[rSCAN] NaSrSb [P63/mmc], +1% uniaxial strain along [1-100], other dimensions held: calculated energy band gap = 0.17 eV
[rMS-RPBEl] La2AgP2O [C2/m, monoclinic]: calculated energy band gap = 0.24 eV
[r²SCAN] L1₁-ordered PtCu, +1.6% biaxial strain in the (10-10) plane, other dimensions held: near-Fermi-level density of states (DOS, window half-width ≈ 0.2 eV) = 0.401 states/eV per atom, mean Fermi velocity ⟨v_F⟩ = 7.865 10⁵ m/s, direction-averaged in-plane stress σ_ip (positive for tension) = 7.139 GPa
[LDA] nickel disulfide (NiS2) [P63mc, hexagonal]: near-Fermi-level density of states (DOS, window half-width ≈ 0.2 eV) = 0.374 states/eV per atom
[PBE+U] LiNiNO4 [Pnma, orthorhombic]: ΔH_f = -1.22 eV atom⁻¹
[r2SCAN+D3(BJ)] C3H9ISn [P21/m, monoclinic]: calculated smallest valence-to-conduction band gap at the same k-point = 4.447 eV
[HSEsol] Ta5WRu4 [P4/mmm, tetragonal]: cell volume per atom = 15.5 Å³/atom
[LDA] CoRhAl [P3m1, trigonal]: near-Fermi-level density of states (DOS, window half-width ≈ 0.2 eV) = 1.002 states/eV per atom, spin polarization P close to the Fermi level = -15.28 %, largest local magnetic moment (spin contribution) = 1.736 μ_B
[PBEsol] SbAl4PAs4 [R3m, rhombohedral]: near-Fermi-level density of states (DOS, window half-width ≈ 0.2 eV) = 0.329 states/eV per atom
[SCAN] ZnNi2Br6 [P-31m, trigonal], on the lattice of CdNi2Br6 (remark: doubtful): directional harmonic mean hole mass ⟨1/m_h*⟩⁻¹ = 1.120 m_0
[vdW-DF-C09] lanthanum chromium oxide (LaCrO3) [Imma, orthorhombic]: net spin moment = 0.00 μ_B/atom
[rMS-RPBEl] InAl4BAs6 [Cm, monoclinic]: directional harmonic mean hole mass ⟨1/m_h*⟩⁻¹ = 0.203 m_0, median optical excitation energy = 4.412 eV
[r²SCAN] Nb3Si2 [P4/mbm, tetragonal], -1.6% biaxial strain in the (100) plane: cell volume per atom = 15.5 Å³/atom
[HSE06] CrCo2Te4 [C2/m, monoclinic]: calculated energy band gap = 0.00 eV
[r²SCAN] KWOsO6 [P312, trigonal]: threshold energy for strong absorption (10 per micrometer) = 2.613 eV, reflectance R at λ = 589 nm = 19.26 %, refractive index at 589 nm = 2.564, k at 589 nm = 0.015, refractive index at 193 nm = 2.036, k at 193 nm = 0.685
[PBEsol] SrGa6 [P4/mmm]: cell volume per atom = 20.4 Å³/atom